Computed values

monoclinic ZrO2 (P21/c), substitutional vanadium on the zirconium site, charge -1, spin 1, about C1 symmetry, nucleus: O with 1 V at 2.13 Å and 3 Zr at 2.13 to 2.24 Å, 2.13 Å from the atom with the most spin by r2SCAN on HSE06 geometries (remark: in a test radical the isotropic part was over 25% off the all-electron value) => a_iso(¹⁷O) 0.53 MHz, anisotropic part b of the ¹⁷O hyperfine interaction (A∥ = a_iso + 2b) -1.37 MHz
monoclinic HfO2, Rh_Hf, charge -2, spin 1/2, about C1 symmetry, nucleus: O with 3 Hf at 2.10 to 2.21 Å and 1 Rh at 2.18 Å, 2.18 Å from the atom with the most spin by DD-PBE0 on HSE06 geometries => a_iso(¹⁷O) -18.0 MHz, anisotropic part b of the ¹⁷O hyperfine interaction (A∥ = a_iso + 2b) -2.12 MHz, ¹⁷O quadrupole coupling constant -2.31 MHz, local spin population from Voronoi analysis 0.012 electrons
alpha-Al2O3 (R-3c), Ge_Al-O_i, charge 0, spin 1/2, about C1 symmetry, nucleus: O with 1 O at 1.85 Å and 3 Al at 1.85 to 2.01 Å, part of the defect and with the most spin by DD-PBE0 on HSE06 geometries (remark: this charge is never the stable one) => a_iso(¹⁷O) -63.3 MHz, anisotropic part b of the ¹⁷O hyperfine interaction (A∥ = a_iso + 2b) -93.4 MHz, ¹⁷O quadrupole coupling constant -6.87 MHz, local spin population from Voronoi analysis 0.523 electrons
HfZrO4 (Pc), Ta on Hf's site next to a vacancy of O, polar orthorhombic phase, Hf and Zr in alternate (001) planes, charge 0, spin 1/2, on the O site with 2 Hf and 2 Zr at a mean 2.19 Å, about C1 symmetry, nucleus: O with 2 Hf at 2.03 to 2.13 Å and 1 Zr at 2.16 Å, 3.5 Å from the atom with the most spin by DD-PBE0 on HSE06 geometries => a_iso(¹⁷O) -4.11 MHz, anisotropic part b of the ¹⁷O hyperfine interaction (A∥ = a_iso + 2b) -1.56 MHz, ¹⁷O quadrupole coupling constant 1.35 MHz, local spin population from Voronoi analysis 0.017 electrons